DFT results

Formula; Space group; Theory; Result
rhombohedral lutetium magnesium vanadium sulfide Lu₃Mg₂VS₈; R3̄m, rhombohedral; DFT (r2SCAN); "electron density of states mass 2.4 m_e; effective density of conduction states at 300 K 9.3e+19 per cm³; distance to the next conduction band of its spin 1.00 eV; hole mass 5.3 m_e; hole density of states mass 5.7 m_e; effective density of valence states at 300 K 3.4e+20 per cm³"
CaGa2SiN4; I-42m; DFT (r2SCAN); "electron density of states mass 0.24 m_e; effective density of conduction states at 300 K 3e+18 per cm³; distance to the next conduction band 1.25 eV; hole mass 1.1 m_e; hole density of states mass 1.7 m_e; effective density of valence states at 300 K 5.7e+19 per cm³"
triclinic cesium lithium copper bromide CsLiCuBr₄; P1̄, triclinic; r²SCAN+rVV10; "electron density of states mass 6.1 m_e; effective density of conduction states at 300 K 3.8e+20 per cm³; distance to the next conduction band of its spin 4.02 eV; hole mass 4.8 m_e; hole density of states mass 5.3 m_e; effective density of valence states at 300 K 3.1e+20 per cm³"
orthorhombic rubidium cerium manganese selenide RbCeMnSe₃; Cmcm, orthorhombic; r²SCAN+rVV10; "electron density of states mass 8.9 m_e; effective density of conduction states at 300 K 6.7e+20 per cm³; distance to the next conduction band of its spin 0.00 eV; hole density of states mass 27 m_e; effective density of valence states at 300 K 3.6e+21 per cm³; distance to the next valence band of its spin 0.00 eV"